First-principles data

We ran PET-MAD-S 1.6 (machine-learned potential) on In₄AlAs₅ (indium aluminum arsenide) [#8] and found that its V/N is 27.3 Å3/atom. We ran GGA-PBEsol on BaSrO₄ (barium strontium oxide) [#31] and found that its V/N is 19.0 Å3/atom.